PdNaPS$_{4}$ (Fmmm, No. 69), neutral antisite P on the S sublattice (P$_{\mathrm{S}}$), supercell of 28 atoms
functional: TASK
net magnetic moment of the simulation cell (spin only): 1.001 μ_B
largest local magnetic moment (spin contribution): 0.317 μ_B

GaMg$_{2}$SbN$_{4}$ (Pmn2$_{1}$, No. 31), Na replacing Mg (Na$_{\mathrm{Mg}}$), 1 out of 8
functional: DFT-r2SCAN
net magnetic moment of the simulation cell (spin only): 1 μ_B
largest local magnetic moment (spin contribution): 0.313 μ_B

CdNiF$_{6}$ (R$\bar{3}$, No. 148), neutral missing Ni atom (v$_{\mathrm{Ni}}$), supercell of 32 atoms
functional: EV93
net magnetic moment of the simulation cell (spin only): 3.996 μ_B
largest local magnetic moment (spin contribution): 0.696 μ_B

MgIn2GeN4 (I-42m), Cu substituting for Mg, 1 in 5
functional: r2SCAN+rVV10
net magnetic moment of the simulation cell (spin only): 1 μ_B
largest local magnetic moment (spin contribution): 0.531 μ_B

BaLi$_{4}$As$_{2}$ (R$\bar{3}$m, No. 166), Si replacing As (Si$_{\mathrm{As}}$), 1 out of 14
functional: r2SCAN+D3(BJ)
remark: doubtful: the moment doesn't fit the electron count, so bands are partly filled on this k-mesh
net magnetic moment of the simulation cell (spin only): 0.852 μ_B
largest local magnetic moment (spin contribution): 0.222 μ_B

NbFeBa$_{2}$O$_{6}$ (Fm$\bar{3}$m, No. 225), neutral missing Nb atom (v$_{\mathrm{Nb}}$), supercell of 40 atoms
functional: MVS
remark: not the ground state
net magnetic moment of the simulation cell (spin only): 15 μ_B
largest local magnetic moment (spin contribution): 3.886 μ_B

Cd$_{3}$BeS$_{2}$Te$_{2}$ (R3m, No. 160), neutral missing Be atom (v$_{\mathrm{Be}}$), supercell of 32 atoms
functional: DFT-PBEsol
remark: doubtful
net magnetic moment of the simulation cell (spin only): 0.222 μ_B
largest local magnetic moment (spin contribution): 0.043 μ_B

Cr3Ta2NbC6 (P3m1), Si substituting for C (site 5 of 6), 1 in 24
functional: HISS
net magnetic moment of the simulation cell (spin only): 24.43 μ_B
largest local magnetic moment (spin contribution): 2.472 μ_B

RuY$_{6}$I$_{10}$ (P$\bar{1}$, No. 2), neutral I self-interstitial (I$_{\mathrm{i}}$), supercell of 34 atoms
functional: CAM-B3LYP
net magnetic moment of the simulation cell (spin only): 3 μ_B
largest local magnetic moment (spin contribution): 0.331 μ_B

Hg$_{3}$STe$_{2}$ (I$\bar{4}$m2, No. 119), As replacing S (As$_{\mathrm{S}}$), 1 out of 5
functional: DFT-HSE06
remark: doubtful
net magnetic moment of the simulation cell (spin only): 3 μ_B

FeGe$_{5}$N$_{6}$O$_{3}$ (P1, No. 1), large pair separation
functional: LDA+U
net magnetic moment of the simulation cell (spin only): 8 μ_B
largest local magnetic moment (spin contribution): 3.675 μ_B

wolframite WNiO$_{4}$, Ru replacing Ni (Ru$_{\mathrm{Ni}}$), 1 out of 4
functional: DFT-PBEsol
remark: not the ground state
net magnetic moment of the simulation cell (spin only): 6 μ_B
largest local magnetic moment (spin contribution): 1.454 μ_B